DFT results

compound  system  functional  remark  result
non-crystalline HfO2 with 6.7 surface OH groups per square nanometer  reaction O-H* + HfCl4 → O-HfCl3* + HCl at a full inhibitor layer of ethanol (bound by EtOH + OH* → C2H5O* + H2O; 5.9 per nm²), less one molecule per cell,, 1.19 nm² cell, gas at 10 Pa  transition-state theory on optB88-vdW//r2SCAN+rVV10  not checked against measurements; one patch of a glass that a learned potential made; with estimated vibrations  log10(k/s⁻¹) from the adsorbed state at 250 °C 1.6
bare Ru(0001)  reaction [C6H17N2Si]* + Hf(MeCp)2Me(OMe) → Me* + [C6H17N2Si]Hf(MeCp)2(OMe)* (Hf(MeCp)2Me(OMe) = methoxo(methyl)bis(methylcyclopentadienyl)hafnium) at a full inhibitor layer of bis(dimethylamino)dimethylsilane (bound by SiMe2(NMe2)2 → SiC6H17N2* + ½ H2; 1.9 per nm²), 1.57 nm² cell, gas at 10 Pa  transition-state theory on rev-vdW-DF2//r2SCAN+rVV10  not checked against measurements; an unconfirmed saddle; with estimated vibrations  log10(k/s⁻¹) from the adsorbed state at 250 °C -7.0
pristine Mo(110)  reaction MoO2(acac)2 → C10H13MoO6* + H* (by C-H scission; MoO2(acac)2 = bis(acetylacetonato)dioxomolybdenum) at a full inhibitor layer of acetylacetone (enol) (bound by Hacac → C5H7O2* + ½ H2; 3.3 per nm²), 1.54 nm² cell, gas at 10 Pa  transition-state theory on optB88-vdW//r2SCAN+rVV10  not checked against measurements; an unconfirmed saddle; with estimated vibrations  log10(k/s⁻¹) from the adsorbed state at 250 °C -10.5
pristine W(110)  reaction [C2H6N]* + HfCp2Cl2 → Cl* + [C2H6N]Hf(C5H5)2Cl (HfCp2Cl2 = dichlorobis(cyclopentadienyl)hafnium) at a full inhibitor layer of bis(dimethylamino)dimethylsilane (bound by SiMe2(NMe2)2 → SiC4H12N* + C2H6N*; 1.3 per nm²), 1.48 nm² cell, gas at 10 Pa  transition-state theory on rev-vdW-DF2//r2SCAN+rVV10  not checked against measurements; from a constrained structure, not a true saddle; with estimated vibrations  log10(k/s⁻¹) from the adsorbed state at 250 °C -4.3
non-crystalline SiO2 with 4.1 surface OH groups per square nanometer  reaction [C5H7O2]* + MoF6 → F* + [C5H7O2]MoF5* at a full inhibitor layer of acetylacetone (enol) (bound by Hacac → C5H7O2* + H*; 0.7 per nm²), 1.45 nm² cell, gas at 10 Pa  transition-state theory on rev-vdW-DF2//r2SCAN+rVV10  not checked against measurements; an unconfirmed saddle; one patch of a glass that a learned potential made; the slab has a lower form; with estimated vibrations  log10(k/s⁻¹) from the adsorbed state at 400 °C 4.5
a-Si3N4 with 4.3 NH2/nm² and 4.3 NH/nm²  reaction BuSH → SBu* + H* (by S-H scission, opening one of the surface's Si-N bonds; BuSH = butanethiol), 1.16 nm² cell, gas at 10 Pa  transition-state theory on HSE06-D3(BJ)//r2SCAN+rVV10  r2SCAN+rVV10 missed its lab check on sticking probabilities; its edge-sharing tetrahedra may be unusually reactive; one patch of a glass that a learned potential made; the slab has a lower form; with estimated vibrations  log10(k/s⁻¹) from the adsorbed state at 250 °C 4.3
2×1-reconstructed Si(100) with both atoms of each dimer terminated by one H apiece  reaction Hf(MeCp)2Me2 → Hf(MeCp)2Me* + Me* (opening one of the surface's Si-Si bonds; Hf(MeCp)2Me2 = dimethylbis(methylcyclopentadienyl)hafnium), 1.18 nm² cell, gas at 10 Pa  transition-state theory on HSE06-D3(BJ)//r2SCAN+rVV10  r2SCAN+rVV10 missed its lab check on sticking probabilities; a lower path may exist; a structure isn't fully relaxed; crowded by its periodic images; with estimated vibrations  log10(k/s⁻¹) from the adsorbed state at 250 °C -5.7
amorphous Al2O3 with 7.2 OH per nm²  reaction [C2H3O2]* + MoOF4 → F* + [C2H3O2]MoOF3* at a full inhibitor layer of acetic acid (bound by AcOH + OH* → C2H3O2* + H2O; 5.4 per nm²), less one molecule per cell,, 1.11 nm² cell, gas at 10 Pa  transition-state theory on optB88-vdW//r2SCAN+rVV10  not checked against measurements; an unconfirmed saddle; one patch of a glass that a learned potential made; the reference layer relaxed to a lower form; the slab has a lower form; with estimated vibrations  log10(k/s⁻¹) from the adsorbed state at 400 °C 7.4
pristine Cu(111)  reaction [C11H19O2]* + Hf(NMe2)4 → NMe2* + [C11H19O2]Hf(NMe2)3* (Hf(NMe2)4 = tetrakis(dimethylamido)hafnium) at a full inhibitor layer of 2,2,6,6-tetramethyl-3,5-heptanedione (enol) (bound by Hthd → C11H19O2* + ½ H2; 1.3 per nm²), 1.48 nm² cell, gas at 10 Pa  transition-state theory on rev-vdW-DF2//r2SCAN+rVV10  not checked against measurements; an unconfirmed saddle; with estimated vibrations  log10(k/s⁻¹) from the adsorbed state at 250 °C 12.9; log10(r_fwd / s⁻¹) per site at 250 °C, reverse reaction neglected 4.0
bare TiN(100) slab  reaction Mo(cht)(CO)3 → C10H7MoO3* + H* (by C-H scission, on the surface's metal atoms; Mo(cht)(CO)3 = tricarbonyl(cycloheptatriene)molybdenum) at a full inhibitor layer of butanethiol (bound by BuSH → C4H9S* + ½ H2; 5.6 per nm²), less one molecule per cell,, 1.78 nm² cell, gas at 10 Pa  transition-state theory on rev-vdW-DF2//r2SCAN+rVV10  not checked against measurements; from a constrained structure, not a true saddle; the inhibitors move aside, over an unknown barrier; the reference layer relaxed to a lower form; with estimated vibrations  log10(k/s⁻¹) from the adsorbed state at 250 °C -21.9
bare Co(0001)  reaction Ru(EtCp)2 → Ru(EtCp)* + EtCp* (Ru(EtCp)2 = bis(ethylcyclopentadienyl)ruthenium) at a full inhibitor layer of acetic acid (bound by AcOH → C2H3O2* + ½ H2; 6.8 per nm²), less one molecule per cell,, 1.47 nm² cell, gas at 10 Pa  transition-state theory on rev-vdW-DF2//r2SCAN+rVV10  not checked against measurements; from a constrained structure, not a true saddle; the inhibitors move aside, over an unknown barrier; with estimated vibrations  log10(k/s⁻¹) from the adsorbed state at 250 °C -33.0
hydroxylated monoclinic ZrO2(-111), with 4.5 bridging OH per nm², carrying the product of O-H* + Ru(tmm)(CO)3 → O-Ru(CO)3(tmm·H)*  reaction Ru(CO)3(tmm·H)* + H2 → RuH(CO)3* + tmm·H2, 1.33 nm² cell, gas at 10 Pa  transition-state theory on HSE06-D3(BJ)//r2SCAN+rVV10  not checked against measurements; with estimated vibrations  log10(k/s⁻¹) from the adsorbed state at 250 °C 0.5
non-crystalline TiO2 with 4.1 surface OH groups per square nanometer  reaction O-H* + Ru(tmm)(CO)3 → O-Ru(CO)3(tmm·H)* (Ru(tmm)(CO)3 = tricarbonyl(trimethylenemethane)ruthenium) at a full inhibitor layer of butanethiol (bound by BuSH + OH* → C4H9S* + H2O; 2.7 per nm²), 1.46 nm² cell, gas at 10 Pa  transition-state theory on rev-vdW-DF2//r2SCAN+rVV10  not checked against measurements; a higher saddle may lie on the way; a surface atom is drawn up, over an unknown barrier; an unconfirmed saddle; one patch of a glass that a learned potential made; with estimated vibrations  log10(k/s⁻¹) from the adsorbed state at 250 °C -2.6
amorphous WO3 with 4.1 × 10¹⁴ OH/cm² (model of W native oxide)  reaction RuCp2 → Ru(C5H5)* + C5H5* (RuCp2 = bis(cyclopentadienyl)ruthenium), 1.46 nm² cell, gas at 10 Pa  transition-state theory on rev-vdW-DF2//r2SCAN+rVV10  this method missed its lab check on sticking probabilities; an upper limit; from a constrained structure, not a true saddle; one patch of a glass that a learned potential made; with estimated vibrations  log10(k/s⁻¹) from the adsorbed state at 250 °C -21.4